Simulation summary

When the reaction Mo(N(CH3)2)4* → Mo(CH3NCH2)(N(CH3)2)3* + H* on Mo(110) precovered with 4.6 NH per nm² (in-plane cell area 1.75 nm²) is calculated with optB88-vdW//rev-vdW-DF2 (remark: the same calculation in rev-vdW-DF2 missed its lab check on clean surfaces' barriers), the activation energy from the adsorbed reactant is 0.43 eV, the E_a,app (from the gas-phase reactant) is -2.50 eV and the change in transition-state energy from the clean surface, with both energies relative to the gas is 1.02 eV.
When the point defect Zn_Ge in cristobalite-like germanium diselenide (I-42d, No. 122) (chemical potentials referenced to the elemental phases) is calculated with r2SCAN+rVV10 with HSE06 band edges (remark: not checked against measurements), the defect formation energy at mid-gap is 0.33 eV and the thermodynamically stable charge state at E_F = E_VBM + E_g/2 is -2 e.